First-principles data

When ZnSiSb2 [#33] is calculated with r²SCAN (remark: doubtful), the low-frequency dielectric constant is 14.2.
When 3R-niobium(IV) selenide (biaxially strained by -0.5% in the (0001) plane) is calculated with BEEF-vdW, the lowest optical phonon frequency at Γ (imaginary shown as negative) is 124.7 cm-1.